* C8H2O4Cl4 in No. 14: r2SCAN+rVV10 shifted to the HSE06 gap long-wavelength refractive index 1.82, high-frequency dielectric constant 3.33, real part of the complex refractive index at 589 nm 1.87, long-wavelength birefringence 0.227, double refraction for 589 nm light 0.259, Abbe number V_d 22